DFT results

Q: What does r2SCAN meta-GGA give for Hg₄Ti₂Te₃S (P3m1) (no spin)?
A: The density is 8.22 g/cm³, the cohesive energy is 2.67 eV/atom and the states at Fermi level is 0.364 per eV per atom.

Q: What does r2SCAN+D4 give for AuPO₄ (P4/n)?
A: The magnetic moment is 0.00 μB/atom.